DFT results

Formula  Space group  Case  Method  Result
D019 WCo3  P63/mmc  -  PBEsol  spin polarisation of the electronic states near the Fermi level -4.27 %; maximum atom-resolved spin moment 0.315 Bohr magnetons
Co3Y2Ge  R-3m  neutral C interstitial defect, 24 atoms/cell  PBEsol  spin polarisation of the electronic states near the Fermi level -4.41 %; net magnetic moment of the simulation cell (spin only) 0.708 Bohr magnetons; maximum atom-resolved spin moment 0.308 Bohr magnetons